RuIr in Cmmm, #65 by DFT-PBEsol (remark: doubtful) → net magnetic moment μ 0.39 μ_B/atom